rev-vdW-DF2 run on an adlayer of cod on Rh(211), 1.78 nm² cell, cod: 1,5-cyclooctadiene finished: work function at a coverage of 0.6 per nm² = 4.51 eV, Δq_Bader per adsorbate (mean, negative for electron gain) at 0.6 nm⁻² = -0.02 e, work function at a coverage of 1.1 per nm² = 4.10 eV, Δq_Bader per adsorbate (mean, negative for electron gain) at 1.1 nm⁻² = -0.09 e, work function at a coverage of 1.7 per nm² = 3.78 eV, Δq_Bader per adsorbate (mean, negative for electron gain) at 1.7 nm⁻² = -0.16 e
rev-vdW-DF2//r2SCAN+rVV10 run on Pt(110) surface carrying 9.2 adsorbed chlorine atoms per nm², with no termination before adsorption, 0.87 nm² cell (remark: its electronic state is in doubt; r2SCAN+rVV10 missed its lab check on level shifts; r2SCAN+rVV10's magnetism here may be an artefact) finished: surface work function = 6.59 eV, modification-induced work function change, ΔΦ = 1.02 eV
r2SCAN+rVV10 run on Cu(100) surface carrying 3.9 adsorbed nitrogen atoms per nm², with no termination before adsorption, 1.01 nm² cell (remark: this method missed its lab check on level shifts) finished: surface work function = 4.78 eV, modification-induced work function change, ΔΦ = 0.18 eV
rev-vdW-DF2 run on CH3/Ru(10-11), 0.93 nm² cell finished: work function at a coverage of 7.6 per nm² = 3.92 eV, Δq_Bader per adsorbate (mean, negative for electron gain) at 7.6 nm⁻² = -0.31 e, work function at a coverage of 8.6 per nm² = 3.79 eV, Δq_Bader per adsorbate (mean, negative for electron gain) at 8.6 nm⁻² = -0.30 e, work function at a coverage of 9.7 per nm² = 4.17 eV, Δq_Bader per adsorbate (mean, negative for electron gain) at 9.7 nm⁻² = -0.28 e